Calculated properties

1. lanthanum nickel gold nitride La2NiAuN (P4/mmm): r²SCAN stiffness matrix element C11 150 GPa, stiffness matrix element C12 62.3 GPa, stiffness matrix element C13 77.9 GPa, stiffness matrix element C33 195 GPa, stiffness matrix element C44 29.1 GPa, stiffness matrix element C66 27.0 GPa